Calculated properties

HSE06 run on LaLuO3 (P3m1), (11-20) surface, 3.7 Å film finished: electron affinity = 1.38 eV
r²SCAN run on Cd2SeTe (110) surface (I-42d, #122), 4.4 Å film finished: electron affinity = 3.49 eV